Computed values

We ran HSE on CsNaTiO3 (Cmcm, #63) and found that its calculated minimum direct band gap is 5.30 eV, its bandgap calculated with spin–orbit coupling (SOC) is 5.24 eV, its mass density is 4.37 g/cm3 and its ΔE vs. competing phases is 12 meV per atom. When Cu2ZnSiTeSe3 (Cm, #8) is calculated with HSE, the calculated minimum direct band gap is 1.37 eV, the mass density is 5.33 g/cm3 and the ΔE vs. competing phases is 17 meV per atom. When Hg2ZnSe3 (Cc) is calculated with HSE, the calculated minimum direct band gap is 0.57 eV and the bandgap calculated with spin–orbit coupling (SOC) is 0.46 eV. When Li3ErI6 (C2, #5) is calculated with HSE (remark: 4f levels left out), the calculated minimum direct band gap is 4.25 eV and the bandgap calculated with spin–orbit coupling (SOC) is 3.83 eV.